{"formula": "GaSc3O", "sg": "Pm-3m", "case": "(1 1 1)-oriented surface", "xc": "r2SCAN", "workfunction [eV]": 4.0}
{"formula": "Zn3Ca5", "sg": "I4/mcm", "xc": "r2SCAN", "atomic volume [Å^3/atom]": 29}